DFT results

When KScSn2Br8 (P2/m) is calculated with r2SCAN+rVV10, the magnitude of e²qQ/h at the Sc site is 1.83 MHz, the max. NQR freq. (Sc) is 0.391 MHz, the electric field gradient (EFG) V_zz at tin nuclei is -3.63 ×10²¹ V/m² and the (V_xx − V_yy)/V_zz at the Sn site is 0.31.
We ran DFT-r2SCAN on orthorhombic ordered Mg₁.₅Zn₂.₅Ga₃ (Pmmn, no. 59) and found that its worst-axis resistivity scaling figure of merit ρ_0 × λ is 18.6 ×10⁻¹⁶ Ω m².
When tetragonal GaPt₂CaGe (P4/nmm, no. 129) is calculated with DFT-r2SCAN, the L* is 83, the CIELAB a* is -1, the b* value is 16 and the colour coordinate C* (CIELAB) is 16.
We ran DFT-r2SCAN on orthorhombic IrNi₃La₃ (Cmcm, no. 63) and found that its formation energy per atom is -0.40 eV per atom.
When triclinic Hf₁₅CaO₃₁ (P1, no. 1) is calculated with DFT-r2SCAN, the energy above the ground-state hull is 60 meV per atom, the cohesive energy (E_coh) is 7.67 eV per atom, the density is 9.89 g/cm3, the formation enthalpy with spin-orbit coupling is -3.721 eV per atom and the E_coh with spin-orbit coupling is 7.56 eV per atom.
We ran DFT-r2SCAN on Fr2BaP2O6 (R-3m) and found that its E(VB) − E(VB−1) is 0.53 eV.
When hexagonal Zr₅Sb₃O (P6₃/mcm, no. 193) is calculated with DFT-r2SCAN, the magnitude of e²qQ/h at the O site is 0.133 MHz and the max. NQR freq. (O) is 0.040 MHz.
We ran r2SCAN shifted to the HSE06 gap on Ca2Bi2O5 (P21/c) and found that its direct absorption edge (α = 1 μm⁻¹) is 2.96 eV, its theoretical absorption onset relative to the band gap is 0.07 eV, its direct absorption edge (α = 10 μm⁻¹) is 4.10 eV, its direct optical absorption coefficient α at λ = 589 nm is 0.00 per μm and its theoretical maximum power conversion efficiency of a 0.5 μm thick solar cell from direct absorption is 5.0 %.
We ran DFT-r2SCAN on Ba2Ag3Zn4In (P-4m2) and found that its ε_2^inter(0.5 eV) is 100, its ε_2^inter(0.75 eV) is 54, its ε_2^inter(1 eV) is 40, its ε_2^inter(1.25 eV) is 32, its ε_2^inter(1.5 eV) is 24 and its ε_2^inter(2 eV) is 13.
When Li5HgCd4 (P4/mmm) is calculated with DFT-r2SCAN, the plasma frequency ω_p is 7.49 eV, the root mean square (RMS) electron velocity on the Fermi surface is 11.4 ×10⁵ m/s, the product of electrical resistivity ρ and carrier mean free path λ is 10.4 ×10⁻¹⁶ Ω m², the minimum unscreened plasma frequency is 7.41 eV, the maximum plasma energy ħω_p is 7.66 eV and the ρλ along the most favorable axis is 10.2 ×10⁻¹⁶ Ω m².
When monoclinic Ge₃S₂Cl₂ (C2/m, no. 12) is calculated with r2SCAN+rVV10, the m*_h (8° off [101̄]) is 0.55 m_0, the effective mass of holes at 27° to the ab-plane normal is 1.0 m_0 and the hole effective mass along b is 1.1 m_0.
When BaCaRh2N2 (P-4m2) is calculated with DFT-HSE06, the theoretical energy band gap is 0.00 eV.
We ran DFT-r2SCAN on monoclinic USc₂Li₃S₆ (C2/m, no. 12) and found that its absolute value of the spin moment μ_S at the U site (SOC included) is 2.23 μB and its total spin mag. moment incl. SO coupling is 2.88 μB per formula unit.
When LiZnPdF6 (P42nm) is calculated with DFT-r2SCAN, the effective density of states at the valence band edge at 300 K is 3.3e+21 per cm³, the VB1–VB2 splitting in the spin channel of the VBM is 0.00 eV and the E_VBM − E_VBM(opposite spin) is 1.05 eV.
We ran DFT-r2SCAN on monoclinic Ga₃Zr₂Sc₄N₃ (C2/c, no. 15) and found that its electric field gradient (EFG) V_zz at zirconium nuclei is 2.07 ×10²¹ V/m², its (V_xx − V_yy)/V_zz at the Zr site is 0.34, its magnitude of e²qQ/h at the Zr site is 8.80 MHz and its max. NQR freq. (Zr) is 2.58 MHz.
Measurements on NiLiO2 (layered, R-3m) find a density of 4.8 g/cm³ (theoretical (crystallographic) density). When monoclinic NiLiO₂ (P2₁/c, no. 14) is calculated with r2SCAN+U, the energy above the ground-state hull is 4 meV per atom and the density is 4.84 g/cm3.
We ran r2SCAN+U on trigonal RuCoMgO₆ (P3̄1c, no. 163) and found that its volume is 10.1 Å^3/atom.
We ran DFT-r2SCAN on rhombohedral Zn₂Au₂Mg₂La (R3̄m, no. 166) and found that its worst-axis resistivity scaling figure of merit ρ_0 × λ is 16.6 ×10⁻¹⁶ Ω m².
We ran DFT-r2SCAN on monoclinic MnZn₄S₅ (Cm, no. 8) and found that its energy above the ground-state hull is 9 meV per atom, its cohesive energy (E_coh) is 3.39 eV per atom and its density is 3.97 g/cm3.
When monoclinic Bi₂Sc₄PSe (P2/m, no. 10) is calculated with DFT-r2SCAN, the occupation n_3p per P atom is 4.2, the mean energy of the filled phosphorus 3p states measured from the Fermi level is -3.47 eV, the occupation n_4p per Se atom is 4.8 and the mean energy of the filled selenium 4p states measured from the Fermi level is -4.96 eV.
When rhombohedral Co₃TeO₈ (R3̄m, no. 166) is calculated with r2SCAN+U+rVV10, the ε_2^inter(0.5 eV) is 10, the ε_2^inter(0.75 eV) is 1.6, the ε_2^inter(1 eV) is 0.87, the ε_2^inter(1.25 eV) is 1.2, the ε_2^inter(1.5 eV) is 1.1 and the ε_2^inter(2 eV) is 0.68.
When trigonal MoV₂K₃O₈ (P3̄m1, no. 164) is calculated with r2SCAN+U, the magnitude of e²qQ/h at the Mo site is 0.679 MHz and the max. NQR freq. (Mo) is 0.200 MHz.
When tetragonal Ga₂ZnAgCa (I4̄m2, no. 119) is calculated with DFT-r2SCAN, the elastic tensor component C11 is 101 GPa, the elastic tensor component C12 is 35.3 GPa, the elastic tensor component C13 is 57.7 GPa, the elastic tensor component C33 is 106 GPa, the elastic tensor component C44 is 29.4 GPa and the elastic tensor component C66 is 23.3 GPa.
We ran DFT-r2SCAN on SrRh3Cu2 (P6/mmm) and found that its density of states at the Fermi energy is 0.58 per eV per atom.